Computed values

clean rutile SnO2(110), ordered monolayer of the phosphonic acid C11H25O3P (R-PO(OH)2 → RPO3H* + H*, R = undecyl, H* on a surface anion), areal density 4.66 nm⁻², 2-molecule supercell by rev-vdW-DF2 (remark: sensitive to the slab's thickness; not every molecule is bonded to the surface; a proton has passed between the heads, so the equation gives their average form) -> number of gauche defects in the chains 0 per cell, average number of bonds to the surface 1 per molecule, average adsorbate–substrate bond length d(O–Sn) 2.08 angstrom
pristine (110) facet of Ta, ordered monolayer of the thiol C18H38S (R-SH → RS* + ½ H2, R = octadecyl), areal density 4.35 nm⁻², 1-molecule supercell by rev-vdW-DF2 -> number of gauche defects in the chains 0 per cell, average number of bonds to the surface 4 per molecule, average adsorbate–substrate bond length d(S–Ta) 2.59 angstrom